[r²SCAN] CaCu4Si3 (P4/mmm, no. 123), Sb_Si center (5-fold site), on 1 of 12 sublattice sites: energy of substitution = 0.01 eV
[GGA-PBEsol] Nb2Mo3N5 (P-6m2, no. 187), V_Mo (q = 0) center (site 1 of 2), periodic cell with 40 atoms: density of electronic states g(E) within roughly 0.4 eV on either side of the Fermi level = 0.377 states/eV per atom
[r2SCAN+D3(BJ)-ATM] spinel Rb2HgC4N4: calculated largest gap near EF = 6.396 eV, calculated E_gap (HOMO-LUMO) = 6.396 eV
[MACE-MPA-0 (machine-learned potential)] Rh2Ga2Ge (P-3m1, no. 164): K0 = 142 GPa
[GGA-PBEsol] CsTlZn2Sb2 (P-3m1), (11-20) surface, 11.3 Å film: CBM depth below vacuum = 3.24 eV
[PET-OMat-S (machine-learned potential)] ZrCoSi2 (Immm, no. 71), Nb_Zr center (14-fold site), on 1 of 8 sublattice sites: energy of substitution = 1.60 eV
[AM05] Ru3Co3Ge2Si4 (Amm2, no. 38), V_Ru (q = 0) center (next to 2 Co, 4 Ge, 4 Ru and 4 Si), periodic cell with 36 atoms: density of electronic states g(E) within roughly 0.4 eV on either side of the Fermi level = 0.573 states/eV per atom, spin polarization near the Fermi level = 1.13 %, total spin moment ms of the cell = 4.357 μB, largest local spin magnetic moment μ_spin = 0.584 μB
[GGA-PBEsol] KBaSb (P63/mmc, no. 194), (10-10) surface plane, 10.3 Å slab: surface formation energy = 0.80 J/m²